* NaH₃N₂C₂O₃ (#11), F_O (site 1 of 3), 1 in 12: DFT (LDA) (remark: doubtful) theoretical widest gap in the density of states around EF 1.261 eV
* (010) Na₅InO₄ surface (#59), 7.6 Å film: DFT-PBEsol CBM depth below vacuum 2.22 eV
* (100) HfWTi₂O₈ surface (#65), 9.9 Å film: HISS theoretical band-gap energy 0.00 eV
* TaNb₅Ga₂N₂ (#38): PET-OMat-S (machine-learned potential) V/N 14.9 Å3/atom
* TiRu₄Al₃ (#139): WC D(E) averaged from about 0.4 eV below to about 0.4 eV above EF 0.686 states/eV per atom
* (100) Ti₆CN₂O₃ surface (#12), 19.1 Å film: HSE12 theoretical band-gap energy 0.00 eV
* Y₂Ni₃InGe₄ (#115): DFT-r2SCAN D(E) averaged from about 0.4 eV below to about 0.4 eV above EF 0.359 states/eV per atom
* AgIn₃ (#221), Sn_In (10-fold site), 1 in 18: DFT-PBEsol D(E) averaged from about 0.4 eV below to about 0.4 eV above EF 0.390 states/eV per atom